Computed values

## MnSnO4 [Cmmm]
r²SCAN+U results
E_form: -1.85 eV atom⁻¹

## Ca₂Ir₃Pt₆B₅ [P3m1]
r²SCAN results
E_form: -0.59 eV atom⁻¹

## Li₂MnCl₄ [Fd3̄m]
r²SCAN+rVV10 results
E_form: -1.91 eV atom⁻¹

## KBiP₂S₆ [P2₁]
GGA-PBE results
E_form: -0.53 eV atom⁻¹

## Ti₂WNi [Fm3̄m]
r²SCAN results
E_form: -0.15 eV atom⁻¹

## BiUTe [P4/nmm]
r²SCAN+rVV10 results
E_form: -0.81 eV atom⁻¹

## Ba₂CaOsO₆ [Fm3̄m]
r²SCAN results
E_form: -2.53 eV atom⁻¹

## Ta₃VC₃ [R3m]
r²SCAN+rVV10 results
E_form: -0.69 eV atom⁻¹

## ZrGeTe [P4/nmm]
GGA-PBE results
E_form: -0.79 eV atom⁻¹

## NaRuO₃ [Cmcm]
r²SCAN results
E_form: -1.37 eV atom⁻¹

## RhVO4 [I41md]
r²SCAN+rVV10 results
E_form: -1.88 eV atom⁻¹

## CeMoC2 [Pnma]
GGA-PBE results
E_form: -0.25 eV atom⁻¹

## K₂CuXeO₆ [C2/m]
r²SCAN results
E_form: -0.36 eV atom⁻¹

## LiRh3NbO8 [R-3m]
r²SCAN results
E_form: -1.49 eV atom⁻¹

## Cu5Al2B3S10 [C2]
GGA-PBE results
E_form: -0.51 eV atom⁻¹

## CsNa₂Au₃As₂ [R3̄m]
r²SCAN+rVV10 results
E_form: -0.48 eV atom⁻¹